{"compound": "Sn3Rh3Zr3Li2Na", "space_group": "Imm2, no. 44", "method": "HISS", "remark": "doubtful", "average electron effective mass [m_0]": 1.78}
{"compound": "rhombohedral bismuth", "space_group": "R-3m, no. 166", "system": "-1.5% uniaxial strain parallel to [1-100]", "method": "LDA", "D(E) averaged from about 0.2 eV below to about 0.2 eV above E_F [states/eV per atom]": 0.102, "ΔE vs. the undeformed cell [meV per atom]": 1.349, "uniaxial stress (tension positive) [GPa]": -0.842}
{"compound": "ZnMg2SSeTe", "space_group": "C2, no. 5", "method": "HSE", "computed E_gap [eV]": 2.6}
{"compound": "TaNb3Ga2B2", "space_group": "Cm", "method": "GGA-PBEsol", "E_form [eV/atom]": -0.5}
{"compound": "CaAl2O4 (monocalcium aluminate)", "space_group": "Fd-3m, no. 227", "method": "r²SCAN", "harmonic mean of the directional hole effective masses [m_0]": 2.785}
{"compound": "CdMgGe2As4", "space_group": "I-4, no. 82", "method": "GGA-PBEsol", "remark": "doubtful: the gap is so narrow that the bands may be inverted", "harmonic mean of the directional hole effective masses [m_0]": 0.063}
{"compound": "ZrCa6Se8", "space_group": "Fm-3m, no. 225", "system": "+2.4% biaxial strain parallel to (111)", "method": "GGA-PBEsol", "V/N [Å^3/atom]": 27}
{"compound": "ZnAg2SiSTe3", "space_group": "Cm, no. 8", "method": "B3LYP", "computed lowest direct bandgap [eV]": 1.212}
{"compound": "PtPd2In", "space_group": "P4/mmm", "method": "WC", "D(E) averaged from about 0.2 eV below to about 0.2 eV above E_F [states/eV per atom]": 0.789, "average electron speed at the Fermi level [10⁵ m/s]": 3.648}
{"compound": "Cu2FeSiS4", "space_group": "I-42m", "method": "GGA-PBEsol", "remark": "not the ground state", "shear modulus (VRH average) [GPa]": 33.02, "VRH Young's modulus [GPa]": 88.59, "C11 [GPa]": 118.8, "C12 [GPa]": 85.78, "C13 [GPa]": 76.60, "C33 [GPa]": 122.3}
{"compound": "Al2Rh4NbTi", "space_group": "Pmm2, no. 25", "method": "GGA-PBEsol", "E_form [eV/atom]": -0.6}
{"compound": "ZnS (zinc sulfide)", "space_group": "P63mc, no. 186", "system": "+1% uniaxial strain parallel to [1-100]", "method": "GGA-PBEsol", "ΔE vs. the undeformed cell [meV per atom]": 0.595, "uniaxial stress (tension positive) [GPa]": 1.004}
{"compound": "CdPb2STe2", "space_group": "P-3m1, no. 164", "method": "PET-OMat-S (machine-learned potential)", "B_0 [GPa]": 44}
{"compound": "ZnCd2Mg2Te5", "space_group": "R3m, no. 160", "method": "r²SCAN", "V/N [Å^3/atom]": 33}
{"compound": "AlB6N4P3", "space_group": "R3m, no. 160", "system": "-1.5% biaxial strain parallel to (0001)", "method": "MACE-MPA-0 (machine-learned potential)", "lowest q = 0 optical phonon frequency ν_opt (minus sign if imaginary) [cm-1]": 88.19}
{"compound": "Sc2Mg3", "space_group": "R-3m, no. 166", "method": "r²SCAN", "E_form [eV/atom]": 0.0}
{"compound": "Ag3Ga2", "space_group": "P-3m1", "method": "r²SCAN", "V/N [Å^3/atom]": 18}
{"compound": "Zn8Hg", "space_group": "I4/mmm, no. 139", "method": "GGA-PBEsol", "V/N [Å^3/atom]": 15}
{"compound": "Pd3Na2O4", "space_group": "Immm, no. 71", "method": "HSE", "E_form [eV/atom]": -0.9}
{"compound": "Cd2HgMgTe4", "space_group": "Pmm2", "method": "evGW0@r2SCAN", "computed E_gap [eV]": 1.6}
{"compound": "Zn2LaSrSb2", "space_group": "P-3m1, no. 164", "method": "LDA", "D(E) averaged from about 0.2 eV below to about 0.2 eV above E_F [states/eV per atom]": 0.524}
{"compound": "CdRb2GeSe4", "space_group": "I-42m, no. 121", "method": "r²SCAN", "remark": "without LO-TO splitting", "top zone-centre optical mode [cm-1]": 271}
{"compound": "Sr3BaH4N4", "space_group": "Imm2, no. 44", "method": "r²SCAN", "lattice parameter a [Å]": 5.314, "b [Å]": 11.16, "lattice constant c [Å]": 6.410, "mass per unit volume [g/cm^3]": 4.021, "mean nearest-neighbour distance [Å]": 1.514}
{"compound": "Ir7Ag", "space_group": "P4/mmm, no. 123", "method": "GGA-PBEsol", "V/N [Å^3/atom]": 14}
{"compound": "stannite-type HgCu2SiTe4", "method": "GGA-PBEsol", "remark": "without LO-TO splitting", "top zone-centre optical mode [cm-1]": 348}
{"compound": "CdCaRb2As2", "space_group": "P-4m2, no. 115", "method": "GGA-PBEsol", "lowest q = 0 optical phonon frequency ν_opt (minus sign if imaginary) [cm-1]": 64.18}
{"compound": "GaIn2N3", "space_group": "P3m1, no. 156", "method": "r²SCAN", "lowest q = 0 optical phonon frequency ν_opt (minus sign if imaginary) [cm-1]": 49.41}
{"compound": "HfTi3Sn2C6", "space_group": "P3m1", "method": "PET-MAD-S 1.6+D3(BJ) (machine-learned potential)", "shear modulus (VRH average) [GPa]": 62.64, "VRH Young's modulus [GPa]": 166.0, "C11 [GPa]": 259.5, "C12 [GPa]": 126.3, "C13 [GPa]": 103.5, "C33 [GPa]": 243.7}
{"compound": "TiNiGe", "space_group": "Pnma", "system": "+0.75% biaxial strain in the (001) plane", "method": "HSE", "remark": "doubtful: the gap is so narrow that the bands may be crossed or inverted", "computed lowest direct bandgap [eV]": 0.363}
{"compound": "Si (silicon)", "space_group": "P21/m, no. 11", "method": "GGA-PBEsol", "lowest q = 0 optical phonon frequency ν_opt (minus sign if imaginary) [cm-1]": 55.13}
{"compound": "SnZn2SiN4", "space_group": "I-4, no. 82", "system": "-2% biaxial strain parallel to (001)", "method": "r2SCAN+D3(BJ)", "computed E_gap [eV]": 2.0}
{"compound": "Ag2KSbSe4", "space_group": "I-42m, no. 121", "system": "+1% biaxial strain parallel to (100)", "method": "GGA-PBEsol", "remark": "without LO-TO splitting", "top zone-centre optical mode [cm-1]": 239}